First-principles data

[transition-state theory on r²SCAN+rVV10] clean Mo(110), reaction MoCl5 → MoCl4* + Cl* at a full inhibitor layer of ethanol (bound by EtOH → C2H5O* + ½ H2; 5.9 per nm²), in-plane cell area 1.54 nm², pressure of the gas 10 Pa (remark: not checked against measurements; an upper limit; the inhibitors move aside, over an unknown barrier; with estimated vibrations): log10 γ (γ = reaction probability per collision) at 400 °C = 0.0
[transition-state theory with Eckart tunneling on ωB97M-V//ωB97X-D3(BJ)] gas-phase reaction Si(CH3)3(NHSi(CH3)3) + Si(OH)2(OSiH3)2 → Si(CH3)3(OSi(OH)(OSiH3)2) + Si(CH3)3(NH2), second reactant: a molecular model of a geminal silanol; surface modeled: silica (remark: not checked against measurements): log10 per-collision reaction probability (HPL, 100 °C) = -16.5, log10 per-collision reaction probability (HPL, 200 °C) = -14.9, log10 per-collision reaction probability (HPL, 300 °C) = -13.9, log10 per-collision reaction probability (HPL, 400 °C) = -13.2
[transition-state theory with Eckart tunneling on ωB97M-V//ωB97X-D3(BJ)] MoO₂I₂ + SiH₄ → Mo(SiH₃O)(OH)I₂ (addition, gas phase) (remark: not checked against measurements; needs a change of spin, so may be far slower; may be far slower at low pressure; a path in another spin may be far faster): high-pressure-limit log₁₀(reaction efficiency per collision) on the singlet PES at 100 °C = -29.8, high-pressure-limit log₁₀(reaction efficiency per collision) on the singlet PES at 200 °C = -24.6, high-pressure-limit log₁₀(reaction efficiency per collision) on the singlet PES at 300 °C = -21.1, high-pressure-limit log₁₀(reaction efficiency per collision) on the singlet PES at 400 °C = -18.6
[transition-state theory on optB88-vdW//r²SCAN+rVV10] bare W(110), reaction Mo(PhEt)2 → C16H19Mo* + H* (by C-H scission; Mo(PhEt)2 = bis(ethylbenzene)molybdenum), 1.13 nm² cell, gas at 10 Pa (remark: r2SCAN+rVV10 missed its lab check on sticking probabilities; a lower, reacted state exists; a structure isn't fully relaxed; crowded by its periodic images): log10 γ (γ = reaction probability per collision) at 250 °C = 0.0
[transition-state theory on r²SCAN+rVV10] TiN(100) (clean surface), reaction [C5H7O2]* + Ru(tmm)(CO)3 → [C5H7O2]Ru(tmm)(CO)2* + CO (Ru(tmm)(CO)3 = tricarbonyl(trimethylenemethane)ruthenium) at a full inhibitor layer of acetylacetone (enol) (bound by Hacac → C5H7O2* + ½ H2; 3.4 per nm²), less one molecule per cell,, in-plane cell area 1.78 nm², pressure of the gas 10 Pa (remark: not checked against measurements; a structure isn't fully relaxed; from a constrained structure, not a true saddle; with estimated vibrations): log10 γ (γ = reaction probability per collision) at 250 °C = -25.5
[transition-state theory with Eckart tunneling on ωB97M-V//ωB97X-D3(BJ)] gas-phase reaction Si(CH3)3(OCH3) + SiH(OSiH3)3 → Si(CH3)3(Si(OSiH3)3) + CH3OH, second reactant: a molecular model of a hydride; surface modeled: silica (remark: not checked against measurements): log10 per-collision reaction probability (HPL, 100 °C) = -44.2, log10 per-collision reaction probability (HPL, 200 °C) = -36.2, log10 per-collision reaction probability (HPL, 300 °C) = -31.0, log10 per-collision reaction probability (HPL, 400 °C) = -27.3
[transition-state theory with Eckart tunneling on ωB97M-V//ωB97X-D3(BJ)] the gas-phase abstraction PtCl2(CO)2 + SiH3 → PtCl(CO)2 + SiH3Cl (remark: not checked against measurements; in ωB97M-V at 300 °C it's limited by collisions, so only an upper bound; overstated, as the saddle lies below the reactants; strong spin-orbit coupling is left out): log10 per-collision reaction probability (HPL, 100 °C) = 0.0, log10 per-collision reaction probability (HPL, 200 °C) = 0.0, log10 per-collision reaction probability (HPL, 300 °C) = 0.0, log10 per-collision reaction probability (HPL, 400 °C) = -0.1
[transition-state theory with Eckart tunneling on ωB97M-V//ωB97X-D3(BJ)] the gas-phase reaction Hf(CH3)2Cp2 + SiF(OSiH3)3 → Hf(CH3)Cp2F + Si(CH3)(OSiH3)3, second reactant: a molecular model of a fluoride; surface modeled: silica (remark: not checked against measurements): log10 per-collision reaction probability (HPL, 100 °C) = -18.8, log10 per-collision reaction probability (HPL, 200 °C) = -16.5, log10 per-collision reaction probability (HPL, 300 °C) = -15.0, log10 per-collision reaction probability (HPL, 400 °C) = -13.9
[transition-state theory with Eckart tunneling on ωB97M-V//ωB97X-D3(BJ)] gas-phase reaction HfCpCl3 + Si(NH2)3 → HfCpCl2 + SiCl(NH2)3, second reactant: a molecular model of a K centre, which is a threefold Si with an unpaired electron; surface modeled: silicon nitride (remark: not checked against measurements; another of the model's groups binds in the highest saddle, which may lie too low; a far lower saddle may exist; overstated, as the saddle lies below the reactants; strong spin-orbit coupling is left out): log10 per-collision reaction probability (HPL, 100 °C) = -5.8, log10 per-collision reaction probability (HPL, 200 °C) = -6.2, log10 per-collision reaction probability (HPL, 300 °C) = -6.5, log10 per-collision reaction probability (HPL, 400 °C) = -6.7
[transition-state theory with Eckart tunneling on ωB97M-V//ωB97X-D3(BJ)] the gas-phase reaction C6H5NH2 + cyclo[NHSiH2NHSiH2] → C6H5NHSiH2NHSiH2NH2, second reactant: a molecular model of a silazane ring of two Si; surface modeled: silicon nitride (remark: not checked against measurements; a structure keeps a stray imaginary mode): log10 per-collision reaction probability (HPL, 100 °C) = -15.1, log10 per-collision reaction probability (HPL, 200 °C) = -13.3, log10 per-collision reaction probability (HPL, 300 °C) = -12.1, log10 per-collision reaction probability (HPL, 400 °C) = -11.2
[transition-state theory with Eckart tunneling on ωB97M-V//ωB97X-D3(BJ)] homogeneous gas-phase silylation step ZrCl₄ + SiHCl₃ → Zr(SiCl₃)Cl₃ + HCl (remark: not checked against measurements): log10 per-collision reaction probability (HPL, 100 °C) = -32.5, log10 per-collision reaction probability (HPL, 200 °C) = -26.7, log10 per-collision reaction probability (HPL, 300 °C) = -22.9, log10 per-collision reaction probability (HPL, 400 °C) = -20.2
[transition-state theory with Eckart tunneling on ωB97M-V//ωB97X-D3(BJ)] the gas-phase protolysis Al(CH3CH(CH3)O)(CH3)2 + HCl → Al(CH3CH(CH3)O)(CH3)Cl + CH4 (remark: this method missed its lab check on rates): log10 per-collision reaction probability (HPL, 100 °C) = -6.3, log10 per-collision reaction probability (HPL, 200 °C) = -6.0, log10 per-collision reaction probability (HPL, 300 °C) = -5.7, log10 per-collision reaction probability (HPL, 400 °C) = -5.6
[transition-state theory with Eckart tunneling on ωB97M-V//ωB97X-D3(BJ)] the gas-phase ligand exchange GeCl4 + Al(CH3)3 → GeCl3CH3 + Al(CH3)2Cl (remark: not checked against measurements): log10 per-collision reaction probability (HPL, 100 °C) = -12.7, log10 per-collision reaction probability (HPL, 200 °C) = -11.2, log10 per-collision reaction probability (HPL, 300 °C) = -10.2, log10 per-collision reaction probability (HPL, 400 °C) = -9.5
[transition-state theory on optB88-vdW//r²SCAN+rVV10] bare Ru(0001), reaction RuO4 → RuO3* + O*, 1.01 nm² cell, gas at 10 Pa (remark: r2SCAN+rVV10 missed its lab check on sticking probabilities; a higher saddle may lie on the way; a lower, reacted state exists; other bonds change too; the path was followed in a higher electronic state): log10 γ (γ = reaction probability per collision) at 250 °C = 0.0
[transition-state theory on optB88-vdW//r²SCAN+rVV10] amorphous Si₃N₄, surface groups: 4.3 NH₂/nm² + 4.3 NH/nm², reaction Mo(PhEt)2 → Mo(PhEt)* + PhEt (Mo(PhEt)2 = bis(ethylbenzene)molybdenum), in-plane cell area 1.16 nm², pressure of the gas 10 Pa (remark: r2SCAN+rVV10 missed its lab check on sticking probabilities; a lower path may exist; a structure isn't fully relaxed; an upper limit; from a constrained structure, not a true saddle; its edge-sharing tetrahedra may be unusually reactive; one patch of a glass that a learned potential made; the slab has a lower form; with estimated vibrations): log10 γ (γ = reaction probability per collision) at 250 °C = -13.2
[transition-state theory on HSE06-D3(BJ)//r²SCAN+rVV10] hydroxylated m-ZrO₂(1̄11), bridging OH coverage 4.5 nm⁻², reaction Mo(C6H6)2 → Mo(C6H6)* + C6H6, in-plane cell area 1.33 nm², pressure of the gas 10 Pa (remark: r2SCAN+rVV10 missed its lab check on sticking probabilities; a lower path may exist; a structure isn't fully relaxed; from a constrained structure, not a true saddle; with estimated vibrations): log10 γ (γ = reaction probability per collision) at 250 °C = -16.5